First-principles data

Within r2SCAN+rVV10 with HSE06 band edges, rhombohedral InSe (0001) on cubic GaAs (111)A, fit 2 is found to have a valence band offset ΔEv (positive if lower in GaAs) of -1.33 eV and a conduction band offset ΔEc (positive if lower in GaAs) of -1.51 eV.

P42/nmc HgI2(001) on Fm-3m Rb2SnCl6(100) was studied in r2SCAN+rVV10 with HSE06 band edges, where its valence band offset ΔEv (positive if lower in Rb₂SnCl₆) equals 0.524 eV and its conduction band offset ΔEc (positive if lower in Rb₂SnCl₆) equals -1.48 eV.

monoclinic Cu₂SiSe₃ (010) on cubic SrTiO₃ (110) was studied in r2SCAN+rVV10 with HSE06 band edges, where its valence band offset ΔEv (positive if lower in SrTiO₃) equals 2.78 eV and its conduction band offset ΔEc (positive if lower in SrTiO₃) equals 0.856 eV.

Within r2SCAN+rVV10 with HSE06 band edges, rhombohedral KPrS₂ (10-14) on zinc-blende ZnTe (100) (remark: 4f levels left out) is found to have a valence band offset ΔEv (positive if lower in ZnTe) of -1.70 eV and a conduction band offset ΔEc (positive if lower in ZnTe) of -0.658 eV.

Within r2SCAN+rVV10 with HSE06 band edges, P21/c La2Si2O7(011) on Fd-3m Si(100), fit 2 is found to have a valence band offset ΔEv (positive if lower in Si) of -3.73 eV and a conduction band offset ΔEc (positive if lower in Si) of 2.10 eV.

trigonal SrZn₂P₂ (10-11) on tetragonal Ba₂ZnN₂ (001), fit 2 was studied in r2SCAN+rVV10 with HSE06 band edges, where its valence band offset ΔEv (positive if lower in Ba₂ZnN₂) equals 0.424 eV and its conduction band offset ΔEc (positive if lower in Ba₂ZnN₂) equals 0.686 eV.

Within r2SCAN+rVV10 with HSE06 band edges, P4/nmm BaHCl(001) on R-3m Bi2Te3(0001) is found to have a valence band offset ΔEv (positive if lower in Bi₂Te₃) of -0.619 eV and a conduction band offset ΔEc (positive if lower in Bi₂Te₃) of 3.55 eV.

Within r2SCAN+rVV10 with HSE06 band edges, vacancy-ordered double perovskite Cs₂ZrCl₆ (111) on cubic ZrO₂ (111) is found to have a valence band offset ΔEv (positive if lower in ZrO₂) of -0.471 eV and a conduction band offset ΔEc (positive if lower in ZrO₂) of -0.543 eV.

cubic MgS (100) on zinc-blende ZnTe (110) was studied in r2SCAN+rVV10 with HSE06 band edges, where its valence band offset ΔEv (positive if lower in ZnTe) equals -0.505 eV and its conduction band offset ΔEc (positive if lower in ZnTe) equals 1.30 eV.

Within r2SCAN+rVV10 with HSE06 band edges, monoclinic SrBi₂O₄ (100) on c-BN (110) is found to have a valence band offset ΔEv (positive if lower in BN) of -0.444 eV and a conduction band offset ΔEc (positive if lower in BN) of -2.70 eV.

Within r2SCAN+rVV10 with HSE06 band edges, cubic SrO (100) on orthorhombic GeS (100), fit 3 is found to have a valence band offset ΔEv (positive if lower in GeS) of -1.35 eV and a conduction band offset ΔEc (positive if lower in GeS) of 1.74 eV.

Within r2SCAN+rVV10 with HSE06 band edges, orthorhombic Y₃GaO₆ (110) on tetragonal MgF₂ (101) is found to have a valence band offset ΔEv (positive if lower in MgF₂) of 3.52 eV and a conduction band offset ΔEc (positive if lower in MgF₂) of -0.675 eV.